Computed values

At the PBEsol level, O3-NaCrO2 (R-3m) (-2% uniaxial strain along [1-100]) (remark: not the ground state) shows a largest atomic spin magnetic moment of 2.821 Bohr magnetons, an energy relative to the unstrained structure of 3.495 meV per atom and a uniaxial stress (+ tensile, − compressive) of -5.441 GPa. At the PBE level, Cu$_{15}$Al$_4$ (P4/mmm) shows an electronic density of states near the Fermi level (within about 0.4 eV) of 0.300 states/eV per atom. At the PBE level, LaLuAl2O6 (I-42m) shows an atomic volume of 10.6 Å³ per atom. According to LDA, Sr2MoCrO6 (P4/mmm) (-1% biaxial strain in the (001) plane) (remark: not the ground state) has a cell length a of 3.830 Å, a unit-cell parameter c of 7.689 Å, a ρ$_{calc}$ of 6.170 g cm⁻³, an average nearest-neighbour interatomic distance of 2.046 Å, a minimum distance from Mo to its nearest neighbors of 1.915 Å and a longest Mo bond length in the first coordination shell of 1.947 Å.